Simulation summary

Formula & Space group & System & Method & Remark & Result \\
\hline
TaInF6 & Fm-3m & - & MS-PBEl & - & atomic volume 27.1 Å³/atom \\
K2CdFCl3 & Immm & - & PBEsol & - & isotropic aggregate VS 1.901 km s⁻¹; Debye characteristic temperature from elastic data 215.5 K \\
NbFeIrNi & P2/m & - & HSE06 & - & magnetic moment per atom 0.48 μB per atom \\
Mg2NiAu4 & I4/mmm & - & PET-OMat-S (machine-learned potential) & - & second-order elastic constant C44 50.99 GPa; Poisson's ratio (Hill) 0.336; isotropic aggregate VP 3.560 km s⁻¹; isotropic aggregate VS 1.770 km s⁻¹; Debye characteristic temperature from elastic data 226.4 K \\
BaSrMgB2S6 & Cm & biaxial ε∥ = -2%, (100) plane & r²SCAN & - & frequency of the lowest Γ-point optical mode (negative values denote imaginary frequencies) -51.76 cm⁻¹; ⟨ε∞⟩ 4.747; static refractive index n(0) averaged over directions 2.179 \\
Pb4GeS3Se2 & I4mm & - & optB88-vdW & - & atomic volume 28.4 Å³/atom \\
Mo2GaC MAX phase & - & biaxial ε∥ = +2%, (0001) plane & PBEsol & without LO-TO splitting & top zone-centre optical mode 608 cm⁻¹ \\
PtCu2Ga & P4/mmm & - & r²SCAN & - & DOS within ~0.2 eV of EF 0.399 states/eV per atom; mean magnitude of the group velocity on the Fermi surface 6.767 10⁵ m/s \\
AlTeAt & P-1 & - & rVV10 & - & largest normal-mode wavenumber at the simulation cell's Brillouin-zone center 354.0 cm⁻¹ \\
NaLi2BiBr6 & R3 & - & PBEsol & - & directionally averaged hole effective mass (harmonic mean) 1.553 m0; shear modulus (VRH average) 8.79 GPa; Hill Young's modulus EH 23.10 GPa; second-order elastic constant C11 33.48 GPa; second-order elastic constant C12 16.51 GPa \\
TaPtS3Se & P3m1 & - & SCAN+rVV10 & - & atomic volume 19.8 Å³/atom \\
In5P2As2Sb & I-4m2 & - & PBEsol & - & frequency of the lowest Γ-point optical mode (negative values denote imaginary frequencies) 35.84 cm⁻¹; κl,avg (300 K) 12.40 W/(m K); κL perpendicular to c at 300 K 14.36 W/(m K); mean phonon thermal conductivity κph at 300 K, excluding phonon-isotope scattering 12.43 W/(m K) \\